Calculations on P212121 BaSiO3(001) on P-1 HfZrO4(110) [baddeleyite (110)] with r2SCAN+rVV10 yield a work of separation of 1.27 J/m², a shortest distance across of 2.16 Å and an interface dipole of -1.70 eV.